the reaction Rh(hfac)* + O* → Rh(CF3C(O)CC(CF3)O)* + OH* on Rh(100), hfac: hexafluoroacetylacetonate | harmonic transition-state theory on RPBE//rev-vdW-DF2 (remark: a bond is so stretched that an adsorbate may be little more than its pieces; the barrier may be too low, as DFT didn't follow the whole path) | log10 k_fwd (s⁻¹ per site, unit coverages) at 200 °C -0.3 | log10 k_fwd (s⁻¹ per site, unit coverages) at 300 °C 1.9 | log10 k_fwd (s⁻¹ per site, unit coverages) at 400 °C 3.5
the reaction H2O2* → 2 OH* on Mo(110) precovered with 2.3 (EtCp) per nm², 1.75 nm² cell | harmonic transition-state theory on optB88-vdW//rev-vdW-DF2 (remark: the same calculation in rev-vdW-DF2 missed its lab check on clean surfaces' barriers; an adsorbed state may be short-lived; no saddle, as the path falls straight to the products) | log10 kf(200 °C) in s⁻¹ 12.3 | log10 kf(300 °C) in s⁻¹ 12.2 | log10 kf(400 °C) in s⁻¹ 12.2